Compound & Symmetry & Case & experimental value & Method & Remark & Result \\
\hline
Y3Rh2In & P4/mmm & - & - & DFT-PBEsol & - & calculated bandgap 0.00 eV \\
Ga₃LaSc₂ & No. 123 & -0.8% biaxial strain in the (001) plane & - & r²SCAN+D3(BJ)-ATM & - & V/N 20.6 Å³/atom \\
fluorite-type CoSi₂ & - & - & formation enthalpy -24.6 kcal/mol, or -0.356 eV/atom (298 K) & DFT-r2SCAN & - & heat of formation -0.41 eV/atom \\
AuRuScZr & No. 99 & - & - & DFT (LDA) & - & mean density of states in a window of roughly ±0.2 eV centred on E_F 0.776 states/eV per atom \\
ordered Sn₀.₂₅Ge₀.₇₅ & No. 122 & - & - & DFT-PBEsol & - & heat of formation 0.02 eV/atom \\
HfS₆Ti₂ & No. 12 & - & - & DD-r²SCANH & - & calculated bandgap 0.89 eV \\
MnGaSn & I4mm & - & - & DFT-PBEsol & not the ground state & heat of formation 0.13 eV/atom \\
ordered Ir₃Si₀.₅Ge₀.₅ & No. 121 & +1.5% uniaxial strain along [001] & - & DFT-HSE06 & - & V/N 13.9 Å³/atom \\
As₂SSc₃ & No. 71 & - & - & DFT-HSE06 & - & V/N 19.4 Å³/atom \\
In₅NP₄ & No. 82 & - & - & DFT-PBEsol & - & lowest ω_opt(Γ) (< 0 if imaginary) 70.88 cm⁻¹; average lattice thermal conductivity at room temperature 30.96 W/(m·K); in-plane (⊥ c) lattice thermal conductivity at room temperature 31.46 W/(m·K); c-axis phonon thermal conductivity κ_ph at room temperature 29.96 W/(m·K); directionally averaged lattice thermal conductivity at room temperature without isotope scattering 31.11 W/(m·K) \\
ordered LaCuGe₀.₅Sn₀.₅ & No. 187 & - & - & PET-OMat-S (machine-learned potential) & - & compression modulus 70 GPa \\
B₂CdO₆Ti & No. 148 & - & - & DFT-PBEsol & - & elastic Debye temperature θ_D 583.9 K \\
K₂MgSe₄Zn₂ & No. 12 & - & - & DFT (LDA) & - & direction-averaged hole mass m_h (harmonic mean) 0.830 m0 \\
C₂Nb₃ & No. 160 & - & - & DFT-PBEsol & - & ab-plane ρ × λ 11.14 10⁻¹⁶ Ω m²; c-axis resistivity scaling figure of merit (ρ_0λ) 15.65 10⁻¹⁶ Ω m²; Poisson's ratio (Hill) 0.313; polycrystalline P-wave velocity 7.020 km s⁻¹; speed of sound (shear waves, polycrystal) 3.659 km s⁻¹; elastic Debye temperature θ_D 521.5 K \\
BrNTh & No. 129 & - & - & DFT-HSE06 & - & calculated bandgap 3.80 eV \\
PtSi₂ & No. 225 & on the lattice of NiSi2 & - & HISS & - & mean density of states in a window of roughly ±0.2 eV centred on E_F 0.128 states/eV per atom \\